DFT-PBEsol predicts that a neutral Sc-on-Y antisite (site 1 of 2) in Y2Sc2In3N7 (R3m) (42-atom cell, from the pure elements) (remark: doubtful: it relaxed to a cell whose proportions differ from the given one's by over 8%) has a formation energy of -0.35 eV.
PET-OMat-S (machine-learned potential) gives the neutral Tl vacancy (V_Tl) in TlTaF6 (R-3, rhombohedral) (32-atom cell, μi = μi(pure element)) a formation energy of 3.79 eV.
r²SCAN+D4 gives a neutral Te self-interstitial (Te_i) in SbTeCl (P3m1, trigonal) (27-atom cell, μi = μi(pure element)) (remark: doubtful: it includes the strain energy of another functional's geometry) a formation energy of 1.87 eV.
OFR2 gives the neutral Al vacancy (V_Al) (next to 3 Ag and 9 Al) in Ag2Al3 (R-3m, rhombohedral) (35-atom supercell, Al-rich conditions) (remark: doubtful: it includes the strain energy of another functional's geometry) a formation energy of 0.92 eV.
N12 gives a neutral Ni vacancy in Ti4MoNi (P4/mmm) (24-atom cell, from the pure elements) (remark: doubtful: it includes the strain energy of another functional's geometry) a formation energy of 1.98 eV.
DFT-PBEsol predicts that the neutral In vacancy (V_In) (site 1 of 4) in ordered In0.625Al0.375N (Pm, monoclinic) (32-atom cell, μi = μi(pure element)) has a formation energy of 6.15 eV.
DFT (LDA) predicts that a neutral Ba-on-In antisite (site 1 of 3) in BaAg6In6 (C2/m) (26-atom cell, from the pure elements) (remark: doubtful: it includes the strain energy of another functional's geometry) has a formation energy of -0.02 eV.
SCAN+rVV10 predicts that the neutral Sb vacancy (V_Sb) (next to 2 S and 4 Te) in Sb6S2Te7 (P-1, triclinic) (30-atom cell, μi = μi(pure element)) (remark: doubtful: it includes the strain energy of another functional's geometry) has a formation energy of 1.23 eV.
DFT-r2SCAN predicts that a neutral W self-interstitial (W_i) in TaW3S7Se (Cm, monoclinic) (24-atom cell, μi = μi(pure element)) (remark: doubtful: it includes the strain energy of another functional's geometry) has a formation energy of 1.72 eV.
r²SCAN+rVV10 predicts that the neutral Ni vacancy (V_Ni) in MoNi3 (Pm-3n, cubic) (32-atom supercell, Ni-rich conditions) has a formation energy of 1.48 eV.
r²SCAN+D3(BJ) predicts that a neutral Ta vacancy (next to 6 Mo and 8 Ta) in Ta3Mo2 (R-3m) (35-atom cell, Ta-rich) has a formation energy of 5.40 eV.
PET-OMAD-S (machine-learned potential) gives the neutral In vacancy (V_In) (site 2 of 3) in CaAg6In6 (C2/m, monoclinic) (26-atom cell, μi = μi(pure element)) a formation energy of 1.11 eV.